DFT results

Within r²SCAN, ordered BaZr0.5Ti0.5O3 (P4/mmm, #123) (at 6 GPa) (remark: doubtful) is found to have an electron effective mass of 0.71 m₀. In1 O3 Sc1 (R3c, #161) was studied in PBE, where its electron effective mass equals 0.40 m₀. Within GFN1-xTB (tight binding), B7 Ga1 N8 (Imm2, #44) is found to have an electron effective mass of 0.96 m₀. Within LDA, chalcopyrite MgSiAs2 (I-42d, #122) is found to have an electron effective mass of 0.34 m₀.